Task: estimate the DFT (r2SCAN) result for LiCa2NiN2 [Pmmm] (wavelength: 5000, thickness: 10).
Answer: b* -5, CIELAB chroma 6, flat-surface solar absorptance 69 %, T_vis (daylight, 10 nm thick film) 70 %, energy width of the hyperbolic regime 1.24 eV and polarised reflectance contrast ΔR at 5000 nm 70 points

Q: What does DFT-PBEsol give for U2Mo2C3 [C2/m] (wavelength: 633, thickness: 10)?
A: The b* is 4, the CIELAB chroma is 4, the flat-surface solar absorptance is 41 %, the T_vis (daylight, 10 nm thick film) is 19 %, the energy width of the hyperbolic regime is 0.00 eV and the polarised reflectance contrast ΔR at 633 nm is 12 points.

Task: estimate the DFT (r2SCAN) result for Pa2Fe3Co [Cmcm] (wavelength: 633, thickness: 10).
Answer: b* 1, CIELAB chroma 1, flat-surface solar absorptance 37 %, T_vis (daylight, 10 nm thick film) 12 %, energy width of the hyperbolic regime 0.00 eV and polarised reflectance contrast ΔR at 633 nm 1 points

Q: What does DFT (r2SCAN) give for Zn3Ta2Se3 [Pmc21] (wavelength: 555, thickness: 200)?
A: The b* is 1, the CIELAB chroma is 1, the flat-surface solar absorptance is 64 %, the T_vis (daylight, 200 nm thick film) is 0.00 %, the energy width of the hyperbolic regime is 0.00 eV and the polarised reflectance contrast ΔR at 555 nm is 0 points.

Task: estimate the r2SCAN+D4 result for CdI2-type IrTe2 (wavelength: 633, thickness: 10).
Answer: b* -6, CIELAB chroma 6, flat-surface solar absorptance 46 %, T_vis (daylight, 10 nm thick film) 31 %, energy width of the hyperbolic regime 0.00 eV and polarised reflectance contrast ΔR at 633 nm 6 points

Q: What does DFT (r2SCAN) give for HfNb2Te9 [P21/m, no. 11] (wavelength: 633, thickness: 10)?
A: The b* is -5, the CIELAB chroma is 5, the flat-surface solar absorptance is 54 %, the T_vis (daylight, 10 nm thick film) is 36 %, the energy width of the hyperbolic regime is 0.48 eV and the polarised reflectance contrast ΔR at 633 nm is 15 points.

Q: What does DFT (r2SCAN) give for NbTeS4 [P-1] (wavelength: 633, thickness: 10)?
A: The b* is 2, the CIELAB chroma is 7, the flat-surface solar absorptance is 62 %, the T_vis (daylight, 10 nm thick film) is 71 %, the energy width of the hyperbolic regime is 1.07 eV and the polarised reflectance contrast ΔR at 633 nm is 33 points.

Task: estimate the DFT (r2SCAN) result for LiTa8Mo4N16 [P4/mmm, no. 123] (wavelength: 633, thickness: 10).
Answer: b* 11, CIELAB chroma 15, flat-surface solar absorptance 35 %, T_vis (daylight, 10 nm thick film) 32 %, energy width of the hyperbolic regime 1.56 eV and polarised reflectance contrast ΔR at 633 nm 24 points